Calculated properties

- Ta<sub>3</sub>Mo<sub>5</sub> in No. 139: DFT-HSE06 theoretical band gap 0.0 eV
- Ca2CoC2N2 in Ibam, Ga substituting for Co, 1 in 4: DFT-r2SCAN density of states within about 0.4 eV of the Fermi level 0.220 states/eV per atom
- Al<sub>2</sub>Ga<sub>2</sub>PAs<sub>2</sub>Sb in No. 1: GFN1-xTB (tight binding) shear modulus (Hill average) 28.43 GPa, Young's modulus (Hill average) 74.30 GPa, highest zone-centre vibration of the computed cell 388.5 cm⁻¹, energy of mixing from Ga4PAs2Sb and Al4PAs2Sb in the I-4 structure -35.45 meV/atom, Poisson's ratio (Hill average) 0.307, Vickers hardness (empirical estimate) 4.293 GPa
- BaIrPtO<sub>6</sub> in No. 149: DFT-HSE06 lattice constant a 5.242 Å, lattice constant c 5.742 Å, density 7.540 g/cm³, mean distance to the nearest neighbour 2.016 Å, shortest distance between two atoms 1.926 Å
- Mg<sub>2</sub>CdHgSe<sub>4</sub> in No. 8: N12 formation energy -0.7 eV/atom
- Y<sub>6</sub>Rh<sub>5</sub>Ga in No. 71, (001) surface, film 14.5 angstroms in thickness: HISS (remark: doubtful) density of states within about 0.2 eV of the Fermi level 0.535 states/eV per atom
- PtNiAgAl<sub>3</sub> in No. 156, neutral Pt vacancy (V<sub>Pt</sub>), supercell of 24 atoms: DFT-HSE06 density of states within about 0.4 eV of the Fermi level 0.288 states/eV per atom
- SrRuPb<sub>2</sub>O<sub>6</sub> in No. 14, (001) surface, film 8.3 angstroms in thickness: DFT-r2SCAN magnetic moment 0.1 μB/atom